Computed values

DFT-PBE predicts that orthorhombic CoNiB2 [Pmn21] (-1.5% uniaxial strain parallel to [100]) has a lattice constant a of 2.939 Å, a lattice constant b of 5.468 Å, a lattice constant c of 3.929 Å, a density of 7.323 g/cm³, a mean distance to the nearest neighbour of 1.951 Å and a shortest distance from Co to its first shell of neighbours of 2.093 Å.
DFT-r2SCAN gives trigonal ordered Hf1.5Zr0.5NbN3 [P3m1] ((0001) plane strained biaxially by +2.4%) a lattice constant a of 3.252 Å, a lattice constant c of 15.22 Å, a density of 10.68 g/cm³, a mean distance to the nearest neighbour of 2.248 Å, a longest distance from Hf to its first shell of neighbours of 2.298 Å and a strain normal to the (0001) plane of -2.302 %.
DFT-PBEsol predicts that NaLiGa2Te4 [I-4] has a lattice constant a of 6.739 Å, a lattice constant c of 11.15 Å, a density of 4.459 g/cm³ and a mean distance to the nearest neighbour of 2.691 Å.
DFT-PBE predicts that PdNiGe2 [P21/m] (-0.5% biaxial strain in the (001) plane) has a lattice constant a of 5.578 Å, a lattice constant b of 3.539 Å, a lattice constant c of 6.137 Å, a density of 8.508 g/cm³, a mean distance to the nearest neighbour of 2.418 Å and a shortest distance from Ni to its first shell of neighbours of 2.357 Å.
Measurements on Mo (Im-3m) at ambient pressure find a density of 10220 kg/m³ (>99% pure). Measurements on Mo (bcc, Im-3m) at ambient pressure find a = 3.148 Å. DFT-PBEsol predicts that bcc Mo (pressurized to 20 GPa) has a lattice constant a of 3.066 Å, a density of 11.06 g/cm³, a mean distance to the nearest neighbour of 2.655 Å, a shortest distance from Mo to its first shell of neighbours of 2.655 Å, a longest distance from Mo to its first shell of neighbours of 2.655 Å and a change in volume of -6.070 %.
DFT-PBEsol predicts that Cd5ZnP2BiAs [Amm2] (+1.5% biaxial strain in the (001) plane) has a lattice constant a of 6.812 Å, a lattice constant b of 8.726 Å, a lattice constant c of 8.413 Å, a density of 6.464 g/cm³, a mean distance to the nearest neighbour of 2.518 Å and a shortest distance from Cd to its first shell of neighbours of 2.543 Å.
DFT-PBEsol gives Hf4ZrC5 [R-3m] a lattice constant a of 3.266 Å, a lattice constant c of 39.99 Å, a density of 11.67 g/cm³, a mean distance to the nearest neighbour of 2.306 Å, a shortest distance from Hf to its first shell of neighbours of 2.302 Å and a longest distance from Hf to its first shell of neighbours of 2.306 Å.
Measurements on unstrained BaZrO3 (Pm-3m) find a = 4.19 Å. Measurements on unstrained BaZrO3 (cubic perovskite, Pm-3m) find a density of 6.23 g/cm³ (theoretical density). DFT (LDA) gives cubic perovskite BaZrO3 (+0.8% uniaxial strain parallel to [111]) a lattice constant a of 4.166 Å, a density of 6.353 g/cm³, a mean distance to the nearest neighbour of 2.253 Å, a shortest distance from Zr to its first shell of neighbours of 2.083 Å, a longest distance from Zr to its first shell of neighbours of 2.083 Å and a mean transverse strain of -0.224 %.